Computed values

crystal & space group & system & functional & computed electronic band gap [eV] \\
\hline
roterbärite (CuPdBiSe3) & - & (010) slab, film 4.0 angstroms in thickness & HISS & 0.9 \\
MgAgInSe3 & Cm & (010) surface, 6.4 Å film & optB88-vdW & 1.3 \\